DFT results

compound; symmetry; system; functional; result; experiment
Cu3ZnMnS5; R3m; (01-18) surface; r2SCAN; E_surf 0.56 J m⁻²; -
gamma-S; P2/c; -; HSE06+D3; calculated E_gap 3.20 eV; S (Fddd): band gap = 2.5 eV
CuInS2; Cmmm; -; r2SCAN; "crystal density 4.51 g/cc; energy relative to the most stable decomposition products 53 meV per atom; cohesion energy 3.64 eV per atom"; CuInS2 (roquesite, I-42d): density = 4.74 g/cm³ (X-ray density)
Co₃Mn₂VGe₂Si; Amm2, no. 38; -; r2SCAN; "modulus of elasticity in shear 76 GPa; elastic modulus (E) 198 GPa"; -
SnFe₉; P4/m, no. 83; double counting: fixed, bands: r2scan, kelvin: 600; r2SCAN+DMFT at 600 K with a fixed double counting, paramagnetic, with an assumed rate for phonons; "dc resistivity ρ at T = 600 K (DMFT) 119 uOhm cm; thermoelectric power calculated within DMFT at 600 K 1 uV/K"; -
La4Ti3O12; P31c; -; r2SCANh, of the electrons alone, at long wavelengths; "n 2.244; birefringence 0.127"; -
Th₃Bi₂La₅SbO₈Te; P4mm, no. 99; -; HSE06; volume 21.9 Å^3/atom; -
strontium scandate (SrSc₂O₄); Cmcm, no. 63; -; DD-RSH-CAM with spin-orbit coupling; calculated DD-RSH-CAM minimum direct gap minus fundamental gap 0.12 eV; -
Cs2LiPd3RhTe6; R-3m; -; r2SCAN+rVV10; formation energy per atom -0.71 eV per atom; -
PaTa2B3O12; P-1; -; r2SCAN; bulk modulus K 263 GPa; -
OF₈S; P1̄, no. 2; -; r2SCAN+rVV10; volume 12.7 Å^3/atom; -
tin monoselenide (SnSe); Pmn2₁, no. 31; -; r2SCAN; formation energy per atom -0.42 eV per atom; SnSe (Pnma): formation enthalpy = -0.46 eV/atom (298.15 K)
LiGaAl2GeAs4; R3m; -; r2SCAN; magnetic moment per atom 0.00 μB per atom; -
Ni₂ScYSb₂; P4̄m2, no. 115; temperature: 300; Boltzmann equation in PET-MAD, on a structure that the potential relaxed and DFT didn't; "off-diagonal share of the lattice thermal conductivity at 300 K in an MLIP-based BTE calculation 1.60 %; four-phonon scattering fraction for heat-carrying phonons at 300 K (BTE, MLIP) 6.5 %; mean free path above which phonons carry half of the heat at 300 K (Boltzmann transport, machine-learned potential) 22.6 nm; lattice thermal conductivity along the a axis at 300 K from the Boltzmann transport equation with a machine learning interatomic potential 7.38 W/m·K; lattice thermal conductivity κ_b at 300 K from BTE calculations with an ML potential 7.38 W/m·K; κ_L,c(300 K) from MLIP + phonon BTE 6.28 W/m·K"; -
copper metavanadate (CuV₂O₆); P1̄, no. 2; -; r2SCAN+U; bulk modulus K 39 GPa; -
Ni₃Ba₄H₁₂; Im3̄m, no. 229; wavelength: 555, thickness: 200; PBEsol; difference in %R between polarizations (λ = 555 nm) 0 points; -